r2SCAN run on Sn₂SbO₆ (P4₂/mnm, #136) finished: CIELAB lightness L* = 41, redness (a*) = 7, yellowness (b*) = 20, chroma in the CIE L*a*b* colour space = 21
r2SCAN run on Ga₂Zn₂LaCa (P-3m1, #164) finished: CIELAB lightness L* = 79, redness (a*) = 1, yellowness (b*) = 7, chroma in the CIE L*a*b* colour space = 7